1. WS2 containing 10^20.1 Nb atoms/cm³, grown at 1100 °C and anion richness 0.8 (0 = anion-poor, 1 = anion-rich): VASP (PBEsol with hybrid band edges) common logarithm of the number of holes per cubic centimeter 19.09, solute supersaturation Δμ -0.430 eV
2. Pt13Cu2Zn5 in P2/m: DFT (r2SCAN) ρ 17.20 g cm⁻³, E_hull (compound itself excluded from the hull) 12 meV per atom, E_coh 4.82 eV atom⁻¹, electronic DOS g(EF) 0.55 per eV per atom
3. Na2CaCl4 in Pbam: DFT (PBEsol) ρ 2.22 g cm⁻³
4. FeB-type GdCu: DFT (r2SCAN) ρ 8.30 g cm⁻³, E_hull (compound itself excluded from the hull) -27 meV per atom, E_coh 4.14 eV atom⁻¹, electronic DOS g(EF) 0.78 per eV per atom
5. K2Sn2S5 in C2/c: HSE06+D3 ΔHf -0.93 eV atom⁻¹
6. Cu3FeSe4 in P-43m: DFT (r2SCAN) V/N 21.1 Å^3/atom
7. Cs2Cu9Se6 in P2/m: DFT (r2SCAN) ρ 5.90 g cm⁻³, E_hull (compound itself excluded from the hull) 1 meV per atom, E_coh 3.49 eV atom⁻¹, electronic DOS g(EF) 0.30 per eV per atom
8. BiIn11Ge12O42 in P-3m1: DFT (r2SCAN) computed bandgap energy 1.76 eV
9. YPt in Pm-3m, (221) surface: r²SCAN+rVV10 workfunction 3.15 eV
10. Ba2CuNiN2 in P-1: DFT (r2SCAN) ρ 5.77 g cm⁻³, E_coh 4.23 eV atom⁻¹, electronic DOS g(EF) 0.29 per eV per atom
11. ZrCd3 in Pm-3m, (111) surface: DFT (PBE) surface energy σ 1.01 J m-2
12. H in Rh-doped Mo (1000 ppm Rh, 100 °C): DFT (PBE) E_mig 0.119 eV, binding energy to the trapping centre 0.254 eV